PrO (Fm-3m): theory against experiment

Lattice constant a
- calculated, GGA-PBEsol: 4.911 Å
- measured: 5.031 Å (rock salt, phase prepared at high pressure)